Computed values

compound; system; theory; remark; ⁷¹Ga quadrupolar coupling constant C_Q [MHz]
amorphous InGaZnO4 of low density (5.24 g/cm³); Ga atom (bonded to 4 O at 1.80 to 1.95 Å), defect-free, quenched sample 5; LAK on r2SCAN geometries; "such values missed their lab check; a learned potential made the glass"; 24.4